Q: What does r2SCAN+rVV10 give for BaSrZnGa in R3m?
A: The B is 18.3 GPa.